formula; symmetry; system; method; shortest Al–N bond length at the defect [Å]
wurtzite GaN; P63mc, #186; Al-vacancy pair (Al_Ga–V_Ga), charge state -3, C1 symmetry; RPBE at r²SCAN's lattice; 1.800